Calculated properties

Q: What does r2SCAN give for BeHgZn2S4 (space group R3m) (under uniaxial strain of -1.5% in the [1-100] direction)?
A: The frequency of the lowest Γ-point optical mode (negative values denote imaginary frequencies) is 27.99 1/cm, the average ε_∞ is 6.029 and the long-wavelength index of refraction (isotropic average) is 2.455.

Task: estimate the PBEsol result for InGaZnO4 (space group R3m).
Answer: frequency of the lowest Γ-point optical mode (negative values denote imaginary frequencies) 86.69 1/cm, average lattice thermal conductivity at room temperature 20.88 W/m·K, 300 K lattice thermal conductivity (LTC) transverse to the c axis 23.10 W/m·K, lattice contribution to the c-axis thermal conductivity at room temperature 16.44 W/m·K and orientation-averaged phonon thermal conductivity at room temperature for isotopically pure material 21.29 W/m·K

Task: estimate the HSE06 result for Te3SeO8 (space group C2) (under an applied pressure of 8 GPa).
Answer: frequency of the lowest Γ-point optical mode (negative values denote imaginary frequencies) 66.98 1/cm

Task: estimate the PET-OMAD-S (machine-learned potential) result for Mo4GeC2Sb (space group P-6m2).
Answer: frequency of the lowest Γ-point optical mode (negative values denote imaginary frequencies) 57.91 1/cm

Task: estimate the HISS result for BiCuO4 (space group Cmmm) (+1% biaxial strain in the (001) plane, other dimensions held) (remark: doubtful: it relaxed to a cell whose proportions differ from the given one's by over 8%).
Answer: frequency of the lowest Γ-point optical mode (negative values denote imaginary frequencies) -455.4 1/cm

Q: What does PBEsol give for InAl5AsSb5 (space group P3m1) (+3% biaxial (11-20) strain at constant perpendicular cell length)?
A: The frequency of the lowest Γ-point optical mode (negative values denote imaginary frequencies) is 30.58 1/cm.

Q: What does PET-MAD-S 1.6 (machine-learned potential) give for FrK2F3 (space group P-3m1)?
A: The frequency of the lowest Γ-point optical mode (negative values denote imaginary frequencies) is 45.73 1/cm.

Task: estimate the LDA result for AuAlS2 (space group Pccm) (remark: doubtful: it relaxed to a cell whose proportions differ from the given one's by over 8%).
Answer: frequency of the lowest Γ-point optical mode (negative values denote imaginary frequencies) 44.38 1/cm

Task: estimate the PBEsol result for LaTi2PdAu (space group I4mm) (in the LaTi2PdRh lattice).
Answer: frequency of the lowest Γ-point optical mode (negative values denote imaginary frequencies) 89.90 1/cm

Q: What does r2SCAN give for MgB2C2 (space group Pnnm) ([010], [001] shear strain component = +3.6%)?
A: The frequency of the lowest Γ-point optical mode (negative values denote imaginary frequencies) is 151.3 1/cm, the average ε_∞ is 7.720 and the long-wavelength index of refraction (isotropic average) is 2.779.

Task: estimate the HISS result for WGeSi (space group I4mm).
Answer: frequency of the lowest Γ-point optical mode (negative values denote imaginary frequencies) 190.5 1/cm

Q: What does PBEsol give for LaCoAl5 (space group P4/mmm) (at 1.5 GPa)?
A: The frequency of the lowest Γ-point optical mode (negative values denote imaginary frequencies) is 145.4 1/cm.